First-principles data

| crystal | space group | case | method | remark | result |
|---|---|---|---|---|---|
| wurtzite-stannite Cu2CdSiSe4 | - | Se vacancy (VSe), Wyckoff 4b, (x, y, z) = (0.23, 0.16, 0.64) | DD-RSH-CAM | further charges may be stable | trap level Et − Ev (2+/0) 0.56 eV; trap depth Ec − Et (2+/0) 1.57 eV; trap level Et − Ev (0/2-) 2.00 eV; trap depth Ec − Et (0/2-) 0.13 eV |
| Cs3Y(PO4)2 | P21 | Cl on O's site, site 2a at 0.43 0.32 0.99 | HSE06 | - | trap level Et − Ev (+/-) 3.91 eV; trap depth Ec − Et (+/-) 2.35 eV |
| rhombohedral Cu4Zr7S16 (copper zirconium sulfide) | R3m | native Zr interstitial (Zr_{i}) | r2SCAN with HSE06 band edges | - | trap level Et − Ev (4+/3+) 0.97 eV; trap depth Ec − Et (4+/3+) 0.12 eV; trap level Et − Ev (3+/2+) 1.02 eV; trap depth Ec − Et (3+/2+) 0.07 eV; trap level Et − Ev (2+/+) 1.06 eV; trap depth Ec − Et (2+/+) 0.03 eV |
| B4 ZnO | - | complex formed by a substitutional N impurity at the O site and a substitutional N impurity at the O site (NO–NO) | PBE0 | - | trap level Et − Ev (2+/-) 2.18 eV; trap level Et − Ev (-/2-) 2.62 eV |
| orthorhombic Al5As3S3 | Pmm2 | native S interstitial (S_{i}) | HSE06 | further charges may be stable | trap level Et − Ev (0/2-) 1.92 eV; trap depth Ec − Et (0/2-) 0.38 eV |
| Ba2In5P5 | Pnma | interstitial H | HSE06 | - | trap level Et − Ev (+/-) 0.16 eV; trap depth Ec − Et (+/-) 0.69 eV |
| quartz (SiO2) | P3_221 | complex formed by a substitutional N impurity at the O site and a substitutional Hf impurity at the Si site (NO–HfSi) | HSE06 | the host may rearrange around Hf_Si–N_O(+4); Hf_Si–N_O(+4) may not be converged; Hf_Si–N_O(+3) may not be converged | trap level Et − Ev (4+/3+) 0.01 eV; trap depth Ec − Et (4+/3+) 7.77 eV |
| YOF | P21/c | S on F's site | HSE06 | further charges may be stable | trap level Et − Ev (3+/+) 1.67 eV; trap depth Ec − Et (3+/+) 4.98 eV; trap level Et − Ev (+/-) 1.92 eV; trap depth Ec − Et (+/-) 4.74 eV |
| δ-BiB3O6 | - | substitutional N impurity at the O site (NO), Wyckoff position 4a (0.02, 0.87, 0.73) | r2SCAN with HSE06 band edges | - | trap level Et − Ev (+/0) 0.78 eV; trap depth Ec − Et (+/0) 4.59 eV; trap level Et − Ev (0/-) 2.01 eV; trap depth Ec − Et (0/-) 3.36 eV |
| bulk Janus 3R-MoSeS | - | substitutional Nb impurity at the Mo site (NbMo) | HSE06 | - | trap level Et − Ev (0/-) 0.08 eV; trap depth Ec − Et (0/-) 1.30 eV |
| monoclinic ZrO2 | - | complex formed by a substitutional Y impurity at the Zr site and a substitutional F impurity at the O site (YZr–FO) | HSE06 | - | trap level Et − Ev (+/0) 0.27 eV; trap depth Ec − Et (+/0) 4.94 eV; trap level Et − Ev (0/-) 5.18 eV; trap depth Ec − Et (0/-) 0.03 eV |
| tetragonal Cu2InBSe4 | I-4 | substitutional Mg impurity at the In site (MgIn) | r2SCAN with HSE06 band edges | - | trap level Et − Ev (0/-) 0.09 eV; trap depth Ec − Et (0/-) 1.63 eV |
| La10Se19 | P42/n | I on Se's site, site 2a at 0.25 0.25 0.25 | r2SCAN+rVV10 with HSE06 band edges | - | trap level Et − Ev (+/0) 1.04 eV; trap depth Ec − Et (+/0) 0.01 eV |
| monoclinic CaH2P2O7 | C2/c | substitutional F impurity at the O site (FO), Wyckoff site 8f, x = 0.09, y = 0.24, z = 0.6 | r2SCAN with HSE06 band edges | - | trap level Et − Ev (+/-) 4.79 eV; trap depth Ec − Et (+/-) 2.91 eV |
| monoclinic Ba3NF3 | P2_1/m | substitutional Eu impurity at the Ba site (EuBa), 2e Wyckoff site, (x, y, z) = (0.08, 0.25, 0.37) | r2SCAN with HSE06 band edges | - | trap level Et − Ev (2+/+) 0.31 eV; trap depth Ec − Et (2+/+) 1.96 eV; trap level Et − Ev (+/0) 1.34 eV; trap depth Ec − Et (+/0) 0.94 eV |
| rhombohedral BiI3 | R-3 | Bi vacancy (VBi) | HSE06 | further charges may be stable | trap level Et − Ev (3+/+) 0.24 eV; trap depth Ec − Et (3+/+) 2.84 eV; trap level Et − Ev (+/-) 0.99 eV; trap depth Ec − Et (+/-) 2.09 eV; trap level Et − Ev (-/3-) 1.39 eV; trap depth Ec − Et (-/3-) 1.69 eV |
| Ca2B6O11 | P21/c | N on O's site, site 4e at 0.11 0.64 0.03 | HSE06 | - | trap level Et − Ev (0/-) 2.36 eV; trap depth Ec − Et (0/-) 5.16 eV |
| monoclinic Sr(SCN)2 | C2/c | substitutional Cl impurity at the S site (ClS) | HSE06 | - | trap level Et − Ev (+/-) 1.66 eV; trap depth Ec − Et (+/-) 3.35 eV |
| trigonal BaCu2GeS4 | P3_121 | Ge vacancy (VGe) | HSE06 | further charges may be stable | trap level Et − Ev (2+/+) 0.14 eV; trap depth Ec − Et (2+/+) 2.25 eV; trap level Et − Ev (+/0) 0.36 eV; trap depth Ec − Et (+/0) 2.02 eV; trap level Et − Ev (0/2-) 1.50 eV; trap depth Ec − Et (0/2-) 0.89 eV |
| monoclinic Sr2ZnWO6 (strontium zinc tungsten oxide) | P2_1/c | substitutional F impurity at the O site (FO), 4e Wyckoff site, (x, y, z) = (0.31, 0.24, 0.03) | HSE06 | further charges may be stable; The perfect crystal gains by a distortion that a defect or a carrier set off in another calculation, so it is probably unstable at 0 K, and these numbers are for the undistorted form | trap level Et − Ev (+/0) 3.89 eV; trap depth Ec − Et (+/0) 0.69 eV |
| monoclinic SrSeO3 | P2_1/c | substitutional S impurity at the O site (SO), 4e Wyckoff site, (x, y, z) = (0.35, -0.06, 0.77) | DD-RSH-CAM | - | trap level Et − Ev (4+/0) 1.65 eV; trap depth Ec − Et (4+/0) 5.97 eV |
| Hf2Pd2AlSb | I-42d | Ge on Sb's site | HSE06 | - | trap level Et − Ev (0/-) 0.05 eV; trap depth Ec − Et (0/-) 0.64 eV |
| Mg2ZnSeS2 | Cmc21 | Se vacancy | r2SCAN with HSE06 band edges | - | trap level Et − Ev (2+/0) 2.04 eV; trap depth Ec − Et (2+/0) 1.77 eV; trap level Et − Ev (0/-) 3.59 eV; trap depth Ec − Et (0/-) 0.22 eV; trap level Et − Ev (-/2-) 3.73 eV; trap depth Ec − Et (-/2-) 0.08 eV |
| Ag4CdSi2S7 | Cc | Si vacancy, site 4a at 0.14 0.19 0.72 | HSE06 | - | trap level Et − Ev (2-/4-) 2.35 eV; trap depth Ec − Et (2-/4-) 0.03 eV |
| cubic Al8SbAs7 | F-43m | substitutional C impurity at the Sb site (CSb) | r2SCAN with HSE06 band edges | - | trap level Et − Ev (0/-) 0.08 eV; trap depth Ec − Et (0/-) 1.57 eV |
| chalcopyrite ZnSnP2 | - | P-on-Zn antisite (PZn) | DD-RSH-CAM | - | trap level Et − Ev (3+/2+) 0.33 eV; trap depth Ec − Et (3+/2+) 1.42 eV; trap level Et − Ev (2+/+) 0.61 eV; trap depth Ec − Et (2+/+) 1.14 eV; trap level Et − Ev (+/0) 1.14 eV; trap depth Ec − Et (+/0) 0.61 eV |
| tetragonal TiSnO4 (titanium tin oxide) | I4_1md | Sn vacancy (VSn) | r2SCAN with HSE06 band edges | further charges may be stable | trap level Et − Ev (+/4-) 1.26 eV; trap depth Ec − Et (+/4-) 2.17 eV |
| Cu2HgGeSe2S2 | C2 | Cu vacancy | r2SCAN with HSE06 band edges | - | trap level Et − Ev (0/-) 0.02 eV; trap depth Ec − Et (0/-) 0.74 eV |
| wurtzite AlN | - | complex formed by a substitutional S impurity at the N site and a substitutional Ge impurity at the Al site (SN–GeAl) | PBE0 | - | trap level Et − Ev (2+/0) 4.27 eV; trap level Et − Ev (0/-) 5.67 eV; trap level Et − Ev (-/2-) 5.90 eV |
| BaAsSe3 | P21/c | F on Se's site, site 4e at 0.13 0.19 0.95 | r2SCAN+rVV10 with HSE06 band edges | further charges may be stable | trap level Et − Ev (+/-) 0.94 eV; trap depth Ec − Et (+/-) 1.48 eV |
| FeOCl-type TiNI | - | native I interstitial (I_{i}) | r2SCAN+rVV10 with HSE06 band edges | - | trap level Et − Ev (+/0) 0.54 eV; trap depth Ec − Et (+/0) 0.01 eV |
| rhombohedral Ba3W2O9 (barium tungsten oxide) | R-3m | O vacancy (VO), Wyck. 18h, x/a = 0.16, y/b = 0.84, z/c = 0.56 | DD-RSH-CAM | further charges may be stable; By its imaginary polar vibration the perfect crystal would distort at 0 K, and these numbers are for the undistorted form | trap level Et − Ev (2+/+) 4.37 eV; trap depth Ec − Et (2+/+) 0.85 eV; trap level Et − Ev (+/0) 4.65 eV; trap depth Ec − Et (+/0) 0.57 eV |